Task: estimate the PBEsol on r2SCAN geometries result for an Na atom occupying an Mo site in amorphous MoN (site average) (remark: not checked against measurements; a learned potential made the glass; other atoms move most in some hops; some hops don't start from their lowest state; some hops end in hardly any well; only 2 sites gave a value; sites were chosen for an easy hop of the host's atom).
Answer: barrier to hop into a neighbouring Mo vacancy 0.33 eV